Simulation summary

Q: What does HISS give for tetragonal MgCdTe₂ in P4/mmm?
A: The bulk modulus is 54 GPa.

Q: What does DFT-PBEsol give for CuAsSe4 in I-4?
A: The volumetric mass density is 5.232 g cm⁻³, the average nearest-neighbor distance is 2.375 angstrom, the unit-cell parameter a is 6.822 angstrom and the minimum pair distance r_min around Cu sites is 2.366 angstrom.

Task: estimate the DFT-r2SCAN result for cubic ScCo₂Sn in Pm-3m (remark: doubtful).
Answer: ΔE_f -0.21 eV/atom

Q: What does DFT-PBEsol give for rhombohedral Mn₃GaVSe₈ in R3m (biaxial ε_∥ = +1%, (0001) plane) (remark: doubtful)?
A: The out-of-plane strain ε_⊥ for the (0001) orientation is -0.157 %.

Q: What does DFT-r2SCAN give for PtNiAl2 in Fm-3m?
A: The unit-cell parameter a is 5.946 angstrom, the volumetric mass density is 9.723 g cm⁻³ and the average nearest-neighbor distance is 2.575 angstrom.

Q: What does DFT-r2SCAN give for La2Co2SiGeP2 in P21/m (spins ferromagnetic)?
A: The DOS within ~0.4 eV of E_F is 0.464 states/eV per atom, the spin polarization near the Fermi level is 13.13 % and the maximum atom-resolved spin moment is 0.841 μ_B.

Task: estimate the DFT-PBEsol result for tetragonal CuPb₄S₂Te₃ in I4mm.
Answer: ΔE_f -0.23 eV/atom

Q: What does DFT-HSE06 give for tetragonal Rb₂SnBr₂I₂ in I4/mmm (using the Rb₂GeBr₂I₂ cell parameters)?
A: The calculated E_g is 1.07 eV.

Task: estimate the DFT-HSE06 result for orthorhombic PbCd₂STe₂ in Imm2.
Answer: V/N 35.3 A^3/atom

Q: What does DFT-r2SCAN give for rhombohedral Ta₂Co₃NiSi₆ in R3m (P = 6 GPa)?
A: The unit-cell parameter a is 3.790 angstrom, the c lattice constant is 38.78 angstrom, the volumetric mass density is 7.910 g cm⁻³, the average nearest-neighbor distance is 2.291 angstrom, the minimum first-shell coordination distance d_min of Ni is 2.318 angstrom and the longest Ni bond length in the first coordination shell is 2.328 angstrom.

Q: What does DFT-PBEsol give for orthorhombic Cu₄Cd₂HfSnS₈ in Amm2 (ε_[100] = -0.8%, uniaxial)?
A: The V/N is 20.6 A^3/atom.

Q: What does DFT-r2SCAN give for Bi2Se3 in P31c (+2% biaxial strain in the (10-10) plane, other dimensions held)?
A: The average nearest-neighbor distance is 2.703 angstrom, the minimum first-shell coordination distance d_min of Se is 2.676 angstrom and the longest Se bond length in the first coordination shell is 3.111 angstrom.

Q: What does HSE12s give for Sr4ZnCdGe4O2S12 in P-4?
A: The V/N is 23.7 A^3/atom.

Q: What does DFT-HSE06 give for tetragonal BaYFe₂O₅ in P4/mmm?
A: The magnetic moment is 1.00 μ_B/atom.

Task: estimate the DFT-HSE06 result for orthorhombic Nb₂MoO₈ in Cmm2 (biaxial ε_∥ = +1%, (001) plane).
Answer: calculated direct band gap 2.976 eV and direction-averaged in-plane stress σ_ip (positive for tension) 5.008 GPa

Task: estimate the HSE06+D3(BJ) result for hexagonal InAl₃Te₄ in P6₃mc.
Answer: E_onset (α = 10 μm⁻¹) 2.932 eV, power reflection coefficient at 589 nm 26.53 %, RI at 589 nm 3.124, extinction coefficient at 589 nm 0.015, RI at 193 nm 1.363 and extinction coefficient at 193 nm 2.643

Q: What does DFT (LDA) give for cubic SrHfGe₂O₆ in F-43m (remark: doubtful)?
A: The average electron effective mass is 0.36 mₑ.

Q: What does MACE-MPA-0 (machine-learned potential) give for orthorhombic Sr₇In₃O₂ in Cmmm?
A: The ΔE_f is -1.18 eV/atom.

Task: estimate the TM result for hexagonal Cs₆AgAuS₂ in P-6m2.
Answer: harmonic average of the effective mass of holes over crystal directions 2.786 mₑ

Q: What does DFT-HSE06 give for monoclinic MgBePb₄S₆ in Cm?
A: The average distance from the Pb site to its 4 nearest neighbors is 2.883 angstrom.

Q: What does PET-OMat-S (machine-learned potential) give for hexagonal La₂FeCuGe₂ in P-6m2?
A: The VRH shear modulus G is 34.21 GPa, the Hill Young's modulus E_H is 87.96 GPa, the C11 is 123.7 GPa, the C12 is 51.55 GPa, the C13 is 46.17 GPa and the C33 is 89.37 GPa.

Task: estimate the PBEsol+DMFT result for FeAu7 in I4/mmm.
Answer: largest lasting magnetic moment of any d shell in the paramagnetic regime 2.825 μ_B and maximum equal-time d-shell moment 2.890 μ_B

Task: estimate the DFT-HSE06 result for tetragonal Zn₂SnSiBi₄ in I-4.
Answer: DOS within ~0.2 eV of E_F 0.016 states/eV per atom

Q: What does PBEsol+DMFT give for A15 Nb₃Al in Pm-3n (P = 3 GPa)?
A: The largest lasting magnetic moment of any d shell in the paramagnetic regime is 0.196 μ_B, the maximum equal-time d-shell moment is 1.742 μ_B and the mass enhancement m*/m is 1.130.